Task: estimate the r2SCAN+rVV10 result for Si0.5Ge0.5(100)-(2×1), with one H on each dimer atom, after replacing 0.8 H per nm² by F (1.23 nm² cell) (remark: one random arrangement of the alloy; this method missed its lab check on level shifts).
Answer: VBM of the upper half of the slab vs. vacuum -5.21 eV and lowest unoccupied eigenvalue of the upper half of the slab, aligned to the vacuum level -3.79 eV

Q: What does r2SCAN+rVV10 give for 4H-SiC(0001), with one H on each top Si atom, after adsorbing 1.0 O per nm² (cell area 0.98 nm²) (remark: on the hexagonally stacked one of this polytype's two terraces; this method missed its lab check on level shifts)?
A: The VBM of the upper half of the slab vs. vacuum is -6.28 eV and the lowest unoccupied eigenvalue of the upper half of the slab, aligned to the vacuum level is -3.20 eV.

Q: What does HSE06//r2SCAN+rVV10 give for Si(110):H, one H on each top Si atom, after substituting F for 7.2 H per nm² (cell area 1.25 nm²) (remark: r2SCAN+rVV10 missed its lab check on level shifts)?
A: The VBM of the upper half of the slab vs. vacuum is -6.37 eV and the lowest unoccupied eigenvalue of the upper half of the slab, aligned to the vacuum level is -4.76 eV.

Q: What does r2SCAN+rVV10 give for amorphous SiO2 with F (rearranged, 5.5 HF adsorbed per nm²) (cell area 1.45 nm²) (remark: a rebuilt layer, which a real surface needn't reach; one patch of a glass that a learned potential made)?
A: The VBM of the upper half of the slab vs. vacuum is -8.51 eV and the lowest unoccupied eigenvalue of the upper half of the slab, aligned to the vacuum level is -2.33 eV.

Task: estimate the r2SCAN+rVV10 result for hydroxylated α-Al2O3(0001), with 15.3 bridging OH per nm², after replacing 0.7 OH per nm² by Br (1.37 nm² cell).
Answer: VBM of the upper half of the slab vs. vacuum -6.27 eV and lowest unoccupied eigenvalue of the upper half of the slab, aligned to the vacuum level -0.89 eV

Q: What does HSE06//r2SCAN+rVV10 give for InP (110) surface, bare before adsorption, with 12.2 × 10¹⁴ H atoms/cm² adsorbed (cell area 1.47 nm²) (remark: a rebuilt layer, which a real surface needn't reach; r2SCAN+rVV10 missed its lab check on level shifts)?
A: The VBM of the upper half of the slab vs. vacuum is -5.42 eV and the lowest unoccupied eigenvalue of the upper half of the slab, aligned to the vacuum level is -2.76 eV.

Q: What does r2SCAN+rVV10 give for AlN (10-10) surface, bare before adsorption, with 6.5 × 10¹⁴ Cl atoms/cm² adsorbed (cell area 0.93 nm²) (remark: a rebuilt layer, which a real surface needn't reach)?
A: The VBM of the upper half of the slab vs. vacuum is -6.78 eV and the lowest unoccupied eigenvalue of the upper half of the slab, aligned to the vacuum level is -4.28 eV.

Task: estimate the HSE06//r2SCAN+rVV10 result for a rearranged form of fluorinated monoclinic ZrO2(-111), with F (1.33 nm² cell).
Answer: VBM of the upper half of the slab vs. vacuum -10.05 eV and lowest unoccupied eigenvalue of the upper half of the slab, aligned to the vacuum level -4.17 eV